Computed values

B on O's site in bixbyite In2O3 (Ia-3) (charge +5, B relaxed off the site, like an interstitial beside a vacancy) was studied in GGA-PBEsol, where its B–O distance for the 2 nearest O atoms among the neighbors of B and of its initial site equals 1.47 Å, its longitudinal force constant between B and each of the 2 nearest O atoms neighboring it or its starting site equals 12.1 eV/Å², its d(B–O) for the 3rd–4th closest O atoms among the neighbours of B and of its original site equals 1.51 Å, its B–O stretching force constant for the 3rd to 4th nearest O among the neighbors of B and of its initial site equals 8.6 eV/Å², its B–In distance for the 2 nearest In atoms among the neighbors of B and of its initial site equals 2.70 Å and its longitudinal force constant between B and each of the 2 nearest In atoms neighboring it or its starting site equals 4.6 eV/Å².